Calculated properties

Compound	Case	Functional	Remark	ΔEB(In 1s, initial state) with respect to the pristine-film In average [eV]	Initial-state indium 1s core-electron binding energy minus that of the same atom without the defect [eV]
In-Ga-Zn oxide (amorphous, 3:2:1 metal atomic ratio)	In atom (bonded to 6 O; 3.62 Å from the defect) at an O vacancy holding one H (charge -1; as H on metal; the missing O was bonded to 2 In, 1 Ga and 1 Zn; nearest metals Ga at 1.9 Å, Zn at 2.1 Å, In at 2.2 Å, In at 2.4 Å and In at 3.6 Å)	r2SCAN	not checked against measurements; a learned potential made the glass; it may ionize in a larger cell; metals trap two of the electrons, and in HSE06 such forms are almost never as stable as charge +1; without the cell's charged background, about 0.2 eV higher per unit of positive charge; with the core hole its sign may differ	-0.35	-0.03
In-Zn-O in the amorphous phase (In:Zn at. ratio 1:2)	In atom (neighbours O at 2.03, 2.06, 2.10, 2.17 and 2.36 Å; nearest metal Zn at 3.00 Å; 1.95 Å from the defect) at an O vacancy (charge +2; the missing O was bonded to 2 In and 2 Zn; nearest metals Zn at 1.9 Å, In at 1.9 Å, Zn at 2.0 Å, In at 2.5 Å and Zn at 3.0 Å)	r2SCAN	not checked against measurements; a learned potential made the glass; without the cell's charged background, about 0.2 eV higher per unit of positive charge; with the core hole its sign may differ	0.26	0.58
In-Zn-O in the amorphous phase (In:Zn at. ratio 2:1)	In atom (bonded to 5 O; to 6 O without the defect; 2.38 Å from the defect) at an O vacancy (charge +2; the missing O was bonded to 4 In; nearest metals In at 2.4 Å, In at 2.4 Å, In at 2.7 Å, In at 2.9 Å and Zn at 3.6 Å)	r2SCAN	not checked against measurements; a learned potential made the glass; without the cell's charged background, about 0.2 eV higher per unit of positive charge; with the core hole its sign may differ	0.48	0.36
In-Ga-Zn oxide (amorphous, 2:1:3 metal atomic ratio)	In atom (bonded to 5 O; 3.74 Å from the defect) at interstitial H (charge +1; as a hydroxyl; nearest metals Zn at 2.2 Å, Zn at 2.4 Å, Zn at 2.4 Å, Zn at 2.5 Å and Zn at 3.2 Å)	r2SCAN	not checked against measurements; a learned potential made the glass; includes a lasting rearrangement of the glass; without the cell's charged background, about 0.2 eV higher per unit of positive charge; with the core hole its sign may differ	-0.13	0.00
In-Ga-O in the amorphous phase (In:Ga at. ratio 3:1)	In atom (bonded to 6 O; 3.96 Å from the defect) at an O vacancy holding one H (charge +1; as H on metal; the missing O was bonded to 3 In and 1 Ga; nearest metals In at 2.1 Å, Ga at 2.2 Å, In at 2.2 Å, In at 2.5 Å and In at 3.4 Å)	r2SCAN	not checked against measurements; a learned potential made the glass; without the cell's charged background, about 0.2 eV higher per unit of positive charge; with the core hole its sign may differ	-0.06	0.11
amorphous In-Ga-Zn oxide (In:Ga:Zn = 1:4:1)	In atom (bonded to 5 O; 3.14 Å from the defect) at interstitial H (charge +1; as a hydroxyl; nearest metals Ga at 2.4 Å, In at 2.8 Å, Ga at 2.8 Å, Ga at 3.0 Å and In at 3.1 Å)	r2SCAN	not checked against measurements; a learned potential made the glass; without the cell's charged background, about 0.2 eV higher per unit of positive charge; with the core hole its sign may differ	-0.26	0.11
In-Ga-Zn oxide (amorphous, 10:1:1 metal atomic ratio)	In atom (bonded to 6 O; 3.02 Å from the defect) at an O vacancy holding two H (charge +2; as one H on metal and a hydroxyl; the missing O was bonded to 3 In and 1 Ga; nearest metals Ga at 1.8 Å, In at 2.2 Å, In at 2.5 Å, In at 2.8 Å and In at 3.6 Å)	r2SCAN	not checked against measurements; a learned potential made the glass; includes a lasting rearrangement of the glass; without the cell's charged background, about 0.2 eV higher per unit of positive charge; with the core hole its sign may differ	-0.12	0.30
In-Ga-O in the amorphous phase (In:Ga at. ratio 1:1)	In atom (bonded to 6 O; to 5 O without the defect; 2.67 Å from the defect) at interstitial H (charge +1; as a hydroxyl; nearest metals Ga at 2.5 Å, In at 2.7 Å, In at 2.7 Å, Ga at 2.8 Å and In at 3.1 Å)	r2SCAN	not checked against measurements; a learned potential made the glass; without the cell's charged background, about 0.2 eV higher per unit of positive charge; with the core hole its sign may differ	0.41	0.00
In-Ga-Zn oxide (amorphous, 2:3:1 metal atomic ratio)	In atom (bonded to 5 O; 3.35 Å from the defect) at interstitial H (charge +1; as a hydroxyl; nearest metals Ga at 2.5 Å, In at 2.6 Å, In at 2.6 Å, In at 2.8 Å and Zn at 3.2 Å)	r2SCAN	not checked against measurements; a learned potential made the glass; includes a lasting rearrangement of the glass; without the cell's charged background, about 0.2 eV higher per unit of positive charge; with the core hole its sign may differ	0.28	0.09
In-Ga-Zn oxide (amorphous, 3:1:2 metal atomic ratio)	In atom (bonded to 6 O; 2.75 Å from the defect) at an O vacancy holding two H (charge +2; as one H on metal and a hydroxyl; the missing O was bonded to 1 In and 2 Zn; nearest metals Zn at 1.9 Å, Zn at 2.0 Å, In at 2.1 Å, In at 3.3 Å and Ga at 3.4 Å)	r2SCAN	not checked against measurements; a learned potential made the glass; without the cell's charged background, about 0.2 eV higher per unit of positive charge; with the core hole its sign may differ	-0.05	0.23
In-Zn-O in the amorphous phase (In:Zn at. ratio 5:1)	In atom (bonded to 6 O; 3.92 Å from the defect) at an O vacancy holding two H (charge 0; as two H on metals; the missing O was bonded to 3 In; nearest metals In at 1.8 Å, In at 2.2 Å, In at 2.3 Å, In at 3.1 Å and In at 3.3 Å)	r2SCAN	not checked against measurements; a learned potential made the glass; includes a lasting rearrangement of the glass; with the core hole its sign may differ	-0.72	-0.33
In2O3 (amorphous)	In atom (bonded to 6 O; 2.85 Å from the defect) at interstitial H (charge +1; as a hydroxyl; nearest metals In at 2.5 Å, In at 2.6 Å, In at 2.7 Å, In at 2.8 Å and In at 2.9 Å)	r2SCAN	not checked against measurements; a learned potential made the glass; without the cell's charged background, about 0.2 eV higher per unit of positive charge; with the core hole its sign may differ	-0.11	0.14
In-Ga-O in the amorphous phase (In:Ga at. ratio 1:2)	In atom (bonded to 5 O; to 6 O without the defect; 2.68 Å from the defect) at an O vacancy holding one H (charge +1; as H on metal; the missing O was bonded to 3 In and 1 Ga; nearest metals Ga at 1.9 Å, In at 2.1 Å, In at 2.3 Å, In at 2.7 Å and In at 3.6 Å)	r2SCAN	not checked against measurements; a learned potential made the glass; without the cell's charged background, about 0.2 eV higher per unit of positive charge; with the core hole its sign may differ	0.08	-0.18
amorphous In-Ga oxide (In:Ga = 2:1)	In atom (neighbours O at 2.11, 2.14, 2.22, 2.25, 2.28 and 2.29 Å; nearest metal Ga at 3.14 Å; 2.23 Å from the defect) at an O vacancy (charge +2; the missing O was bonded to 2 In and 1 Ga; nearest metals In at 2.2 Å, In at 2.2 Å, Ga at 2.9 Å, In at 3.1 Å and Ga at 3.2 Å)	r2SCAN	not checked against measurements; a learned potential made the glass; without the cell's charged background, about 0.2 eV higher per unit of positive charge; with the core hole its sign may differ	0.28	0.66